First-principles data

Q: What does optB88-vdW on rev-vdW-DF2 geometries give for an ordered monolayer of the alcohol C12H26O (R-OH → RO* + ½ H2, R = dodecyl) on pristine Co(0001) (4.76 molecules/nm², 1 per cell) (remark: not checked against measurements; uncertain by about 0.2 μB)?
A: The change in the ferromagnetic slab's spin moment on coating is 0.1 μB per molecule.

Q: What does r2SCAN+rVV10 give for MgCp2 adsorbed on GaN(0001), with NH2 on three in four of the top Ga atoms and NH3 on the rest (molecularly adsorbed at 0.95 per nm²) (remark: not checked against measurements; the slab has an unscreened polarization field)?
A: The adsorption energy (negative if bound) is -0.52 eV.

Task: estimate the rev-vdW-DF2 result for CH3NC(CH2)N adsorbed on Al/Cu-terminated θ-CuAl2(101).
Answer: shortest bond from adsorbate N to surface Al 1.93 Å, shortest bond from adsorbate N to surface Cu 2.14 Å, C-C bond length within the adsorbate 1.36 Å and longest C-N bond length within the adsorbate 1.47 Å

Q: What does DFT-r2SCAN give for an O atom (bonded to 1 Ga and 2 Zn; 3.39 Å from the defect) at interstitial H (charge -1; as a hydroxyl; nearest metals Zn at 2.5 Å, Ga at 2.6 Å, Ga at 2.6 Å, Zn at 2.7 Å and Zn at 2.9 Å) in amorphous Ga-Zn mixed oxide with a molar Ga-to-Zn ratio of 1:1 (remark: not checked against measurements; a learned potential made the glass; metals trap two of the electrons; without the cell's charged background, about 0.2 eV higher per unit of positive charge; with the core hole its sign may differ)?
A: The initial-state O 1s binding-energy shift (relative to its element's mean in the defect-free film) is -0.56 eV and the initial-state O 1s binding-energy shift (relative to the same atom without the defect) is 0.02 eV.

Q: What does HSE06 on r2SCAN geometries give for an In atom (bonded to 5 O; to 6 O without the defect; 1.96 Å from the defect) at an O vacancy (charge +2; the missing O was bonded to 3 In and 1 Ga; nearest metals In at 2.0 Å, In at 2.1 Å, Ga at 2.3 Å, In at 2.5 Å and Ga at 3.3 Å) in amorphous In-Ga oxide (In:Ga = 1:1) (remark: such values missed their lab check, which had only other elements; a learned potential made the glass)?
A: The quadrupole coupling C_Q of ¹¹⁵In is 322 MHz.

Q: What does LC-ωPBE-D3(BJ)/SMD//B3LYP-D4 give for borosilicate glass B-O scission by OH⁻ (aqueous, cluster model B(OH)2-OSi(OH)3) (no additional explicit H2O molecules, 1 mol/L etchant, associative route) (remark: this method missed its lab check; with so few waters the separated reactants lie too high, so the etchant seems too reactive)?
A: The Gibbs energy of the reactant complex relative to the separated reactants (25 °C) is -68.7 kJ/mol, the Gibbs energy of the first transition state relative to the separated reactants (B-O forms and H transfer, 25 °C) is -24.6 kJ/mol, the Gibbs energy of the intermediate relative to the separated reactants (adduct, 25 °C) is -75.2 kJ/mol, the Gibbs energy of the second transition state relative to the separated reactants (B-O breaks, 25 °C) is -15.3 kJ/mol and the Gibbs energy of the product complex relative to the separated reactants (25 °C) is -64.5 kJ/mol.

Q: What does rev-vdW-DF2//r2SCAN+rVV10 give for the etch step (*Ge)2(*GeCl)GeCl + H2O(g) → (*Ge)2(*GeCl)Ge(OH) + HCl(g) (H2O replacing Cl) on Ge(100)(2×1) with two Cl atoms per dimer (one on each Ge) (1.28 nm² supercell) (remark: r2SCAN+rVV10 missed its lab check on barriers)?
A: The reverse barrier (from the adsorbed products) is 0.00 eV.

Q: What does ωB97M-V/C-PCM//B3LYP-D4 with no outer waters give for the aqueous equilibrium [WO3(OH)]⁻ + C6H6O3 ⇌ [WO2(C6H5O3)(OH)2]⁻ (ligand, in any protonation state: maltolate) (remark: not checked against measurements, and ωB97M-V/SMD's mean absolute error on binding constants is 9.3 log units)?
A: The log10 of the equilibrium constant at 25 °C is 5.2.

Q: What does r2SCAN with semicore states give for an O atom (bonded to 1 In and 2 Ga at 1.83 to 2.20 Å) in amorphous In-Ga mixed oxide with a molar In-to-Ga ratio of 1:2 (melt-quench model no. 4, without defects) (remark: such values missed their lab check; a learned potential made the glass)?
A: The quadrupole coupling C_Q of ¹⁷O is 4.34 MHz.

Task: estimate the DFT-HSE06 result for chlorine at the oxygen position in baddeleyite (ZrO2) (oxygen site having 3 zirconium neighbours, mean distance 2.09 Å, excess of spin-up over spin-down worth 1 μB at charge +2 and 0 μB at charge +1) (remark: one charge is never the lowest (negative U); such energies were too low in their lab check).
Answer: vertical emission energy if radiative (electron capture at charge +2) 3.46 eV

Task: estimate the r2SCAN with HSE06 band edges result for tungsten at an interstitial site in MgZn3Se4 [No. 215] (chemically ordered alloy) (remark: a lower state may be missing; spin-orbit coupling matters here, and is left out; less sure for a partly filled d or f shell; an unsure finite-size correction; the host's gap may be too narrow).
Answer: transition level above valence band (+3/+2) 0.89 eV and transition level below conduction band (+3/+2) 1.75 eV

Q: What does r2SCAN+rVV10 give for a neutral Te atom on Si's site in H-covered Si(001)-2×1, strained by +3.0% in its plane (surface cell area 2.51 nm²) (remark: this method missed its lab check)?
A: The segregation energy from the ninth atomic layer to the sixth atomic layer (negative if favourable) is -0.02 eV and the segregation energy from the ninth atomic layer to the top atomic layer, with that site's H gone to the gas as ½ H2 (negative if favourable) is -1.46 eV.

Q: What does rev-vdW-DF2 give for solid Hf(C6H10NO2)2(OtBu)2 (C6H10NO2 has SMILES CC([O-])=CC(=O)N(C)C) (molecular crystal, space group C2/c, 2 formula units per primitive cell, hypothetical packing copied from the Ti analogue) (remark: this method missed its lab check on differences between like compounds; this functional's sublimation energies depend on the pseudopotentials)?
A: The sublimation enthalpy at 298 K is 153.3 kJ/mol.

Task: estimate the LC-ωPBE-D3(BJ)/SMD//B3LYP-D4 with no outer waters result for the aqueous conversion of [Sr(C4H5O6)(H2O)7]⁺ (dodecahedral, singlet, ligand bound by 1 carboxyl O, protonated at alcohol O ×2 and carboxyl O) to [Sr(C4H5O6)(H2O)5]⁺ (dodecahedral, singlet, ligand bound by 2 alcohol OH and 1 carboxyl O, protonated at carboxyl O and coordinated alcohol O ×2) (balanced by liquid water; ligand, in any protonation state: L-tartrate) (remark: not checked against measurements).
Answer: standard Gibbs energy change at 25 °C -1.6 kJ/mol

Task: estimate the PBEsol ΔSCF on r2SCAN geometries result for a complex of magnesium at the aluminum position and nitrogen at the oxygen position in corundum (Al2O3) (charge +2, atom: O with 1 N at 1.50 Å, 2 Al at 1.91 to 2.01 Å and 1 Mg at 2.07 Å, 1.5 Å from the defect) (remark: such values missed their lab check).
Answer: core-level O 1s binding-energy shift (relative to the perfect crystal) 2.93 eV

Task: estimate the DFT-r2SCAN result for an O atom (bonded to 1 Ga and 2 Zn; 2.70 Å from the defect) at an O vacancy (charge +2; the missing O was bonded to 1 In and 2 Ga; nearest metals Ga at 2.0 Å, In at 2.6 Å, Zn at 2.8 Å, Ga at 2.8 Å and Ga at 3.2 Å) in low-density amorphous InGaZnO4 (5.24 g/cm³) (remark: such values missed their lab check; a learned potential made the glass; includes a lasting rearrangement of the glass).
Answer: quadrupole coupling C_Q of ¹⁷O 5.21 MHz and field-gradient asymmetry η 0.32

Q: What does r2SCAN on r2SCAN+rVV10 geometries give for a C atom (in C8H17CoN2; bonded to H, N and 2 C; one of 2 alike) of the adsorbed product of the step O-H* + Co(iPr-amd)2 → O-Co(iPr-amd)* + HiPr-amd (iPr-amd = N,N'-diisopropylacetamidinato) on α-cristobalite SiO2(101) with 4.9 single silanols per nm² (coverage 0.61 per nm²) (remark: the product may have lower forms)?
A: The Bader charge of C (ground state) is 0.42 e, the Bader charge of C (with the core hole, counting its charge) is -0.71 e, the adsorbate's gain of Bader electrons with the core hole (which overstates the charge transfer) is 0.11 and the range of the initial-state C 1s shifts over the like atoms (highest less lowest) is 0.08 eV.

Task: estimate the ωB97M-V//r2SCAN+rVV10 result for a neutral Sb atom on As's site in adsorbate-free GaAs(111)A in its (2×2) phase (surface cell area 1.66 nm²) (remark: r2SCAN+rVV10 missed its lab check).
Answer: segregation energy from the sixth atomic layer to the second atomic layer (a fourfold site) (negative if favourable) -0.17 eV, segregation energy from the sixth atomic layer to the second atomic layer (a threefold site) (negative if favourable) -0.13 eV and segregation energy from the sixth atomic layer to the fourth atomic layer (negative if favourable) -0.06 eV

Q: What does RPBE on r2SCAN+rVV10 geometries give for one tungsten atom on an unsupported, defect-free monolayer of 1T-PtS2 (remark: not checked against measurements; assumes that the spin changes freely; at its deepest site the atom has taken the place of one Pt, which it pushed off)?
A: The barrier to pass through the sheet from its deepest site is 2.01 eV.

Task: estimate the rev-vdW-DF2 result for the transfer of one hydrogen atom from AlH(CH3)2* to the surface, leaving Al(CH3)2*, on Br-modified Al3Sc(111) (Al/Sc-terminated, 8.6 preadsorbed Br/nm²) (1.16 nm² surface supercell) (remark: this method puts whole depositions too far uphill; the layer rearranges into a higher form than its reference, and a lower one may exist; an adsorbed state may be short-lived).
Answer: reaction energy (each species adsorbed separately) -0.61 eV

Task: estimate the harmonic transition-state theory on rev-vdW-DF2 result for the reaction TiCpCl3* → Ti(cyclo[CCHCHCHCH])Cl3* + H* on Al-terminated γ-TiAl(110) precovered with 17.5 Al per nm² (1.37 nm² surface supercell) (remark: this method missed its lab check on clean surfaces' barriers; an adsorbed state may be short-lived; the barrier may be too low, as DFT didn't follow the whole path; the saddle is mainly another motion than the bond's breaking; may be too fast, as any rise to the separated fragments isn't counted).
Answer: log10 of the forward rate constant in s⁻¹ (200 °C) 0.4, log10 of the forward rate constant in s⁻¹ (300 °C) 2.5 and log10 of the forward rate constant in s⁻¹ (400 °C) 4.0

Q: What does r2SCAN+rVV10 give for rock salt AlN with Ca on 25% of the cation sites and Sn on 25% of the cation sites (stress-free, one quasi-random Al24Ca12Sn12N48 cell)?
A: The effective coordination number of N is 4.6 and the mean bond length of N is 2.116 Å.

Task: estimate the G0W0@ωB97X-D3(BJ)//ωB97X-D3(BJ) result for gaseous RuCl(CO)3 (name: tricarbonylchlororuthenium) (remark: not checked against measurements).
Answer: binding energy of occupied level 1 (counted from the highest, with levels of like energy grouped) 9.2 eV, binding energy of occupied level 2 (counted from the highest, with levels of like energy grouped) 9.5 eV, binding energy of occupied level 3 (counted from the highest, with levels of like energy grouped) 9.6 eV, binding energy of occupied level 4 (counted from the highest, with levels of like energy grouped) 9.9 eV, binding energy of occupied level 5 (counted from the highest, with levels of like energy grouped) 9.9 eV and binding energy of occupied level 6 (counted from the highest, with levels of like energy grouped) 10.4 eV

Q: What does PBEsol on HSE06 geometries give for lutetium at the hafnium position in m-HfO2 (charge +1, spin 1, about C1 symmetry, nucleus: Hf with 7 O at 2.04 to 2.23 Å, 2.14 Å from the atom with the most spin) (remark: a lower, rearranged state exists; the isotropic part lacks core polarization)?
A: The isotropic ¹⁷⁷Hf hyperfine coupling a is -8.35 MHz and the axial ¹⁷⁷Hf hyperfine coupling b (A∥ = a + 2b) is -0.34 MHz.

Q: What does PBE0-D3(BJ)/SMD//B3LYP-D4 give for the aqueous cleavage of the Ti-O bond of Ti(OH)3-OTi(OH)3 (a cluster model of TiO2) by OH⁻ (2 further explicit waters, etchant at 1 mol/L, hydrolysis) (remark: this method missed its lab check; the metal has fewer neighbors than in many solids, so may react far more easily than its film; the metal may hold too few waters; ωB97M-V's barriers on metals are below measured ones; forms with a further bridge, which can be much lower, were left out)?
A: The Gibbs energy barrier at 25 °C (largest rise from the reactants or any minimum reached first) is 44.0 kJ/mol and the log10 of the Eyring rate per bond in s⁻¹ (25 °C, 1 mol/L of etchant) is 5.1.

Q: What does DFT-r2SCAN give for rhenium at the vanadium position in V2N [No. 162] (remark: not checked against measurements)?
A: The solution energy (against bulk Re and bulk V) is 1.82 eV.

Task: estimate the r2SCAN + harmonic transition-state theory result for interstitial sulfur diffusion in IrSi [No. 62] (S kicks out Si and occupies its site during migration, slowest axis ∥ [010]) (remark: not checked against measurements; one saddle of the network is mostly a move of host atoms, with an assumed prefactor; most of the impurity would be trapped at vacancies, so a measured diffusivity would be lower).
Answer: log10 of the diffusivity in m²/s (100 °C) -31.6, log10 of the diffusivity in m²/s (400 °C) -20.4, log10 of the diffusivity in m²/s (800 °C) -15.2, activation energy of diffusion (Arrhenius slope at 400 °C) 1.86 eV and log10 of the diffusion prefactor D0 in m²/s (400 °C) -6.4

Task: estimate the PBEsol ΔSCF on r2SCAN+rVV10 geometries result for an S atom (in F3S, which has no bond to the surface; bonded to 3 F) of reacted SF6 (split into F3S (with no bond to the surface) and 3 × F (on Ga)) on bare (110) face of GaAs (adsorbed at a surface density of 0.74 × 10¹⁴ per cm²) (remark: not checked against measurements; other products may be lower; less sure, as electrons probably drifted into a level that the hole pulls down; a charge-transfer final state, so the main line may lie higher).
Answer: core-level S 2p3/2 binding-energy shift (relative to S bonded to 6 F in gaseous SF6) -5.51 eV

Task: estimate the PBEsol on HSE06 geometries result for manganese at the hafnium position in HfZrO4 [No. 7] (polar orthorhombic phase, Hf and Zr in alternate (001) planes, charge -2, spin 5/2, about C1 symmetry, nucleus: Hf with 7 O at 2.05 to 2.28 Å, 3.69 Å from the atom with the most spin).
Answer: net spin on the atom (in its Voronoi cell) 0.009 electrons

Task: estimate the optB88-vdW//rev-vdW-DF2 result for SiHCl3 on Mo3Si(110) with Si termination and an C precoverage of 8.9 per nm² (1.35 nm² surface supercell) (remark: the same calculation in rev-vdW-DF2 missed its lab check on clean surfaces; the surface itself rearranges; may include a further rebuilding of the surface; it binds differently on the clean surface).
Answer: change in adsorption energy from the clean surface (positive if weaker) -0.03 eV

Task: estimate the LAK on r2SCAN geometries result for a Zn atom (bonded to 4 O; 3.44 Å from the defect) at an O vacancy (charge 0; the missing O was bonded to 3 In; nearest metals In at 1.7 Å, In at 2.1 Å, In at 2.5 Å, In at 3.1 Å and In at 3.1 Å) in amorphous phase of In-Ga-Zn-O with 4:1:1 cation stoichiometry (remark: such values missed their lab check; a learned potential made the glass; it may ionize in a larger cell).
Answer: quadrupole coupling C_Q of ⁶⁷Zn -23.8 MHz

Task: estimate the r2SCAN-D4/SMD//B3LYP-D4 result for acidic Si–O hydrolysis (cluster: Si(CH3)(OH)2-OSiH3, model for: low-k SiCOH, etchant: aq. H3O⁺) (1 explicit waters beyond the reactants, c(etchant) = 1 mol/L, associative) (remark: this method missed its lab check; with so few waters the separated reactants lie too high, so the etchant seems too reactive).
Answer: Gibbs energy of the reactant complex relative to the separated reactants (25 °C) 18.5 kJ/mol, Gibbs energy of the first transition state relative to the separated reactants (Si-O forms and H transfer, 25 °C) 79.5 kJ/mol, Gibbs energy of the intermediate relative to the separated reactants (adduct, 25 °C) 80.7 kJ/mol, Gibbs energy of the second transition state relative to the separated reactants (Si-O breaks and H transfer, 25 °C) 84.5 kJ/mol and Gibbs energy of the product complex relative to the separated reactants (25 °C) 41.6 kJ/mol